compound & symmetry & functional & average Bader charge of V [e] & average Bader charge of Ni [e] & average Bader charge of Ir [e] \\
\hline
Ir2NiV & P4/mmm, #123 & r2SCAN meta-GGA & 1.36 & 0.08 & -0.72 \\